Computed values

* elementary step *AlBr → *Al + *Br on Mo(321): RPBE//rev-vdW-DF2 intrinsic activation energy of the surface step, from the adsorbed reactant 0.08 eV, transition-state energy referenced to the vapour-phase reactant -3.09 eV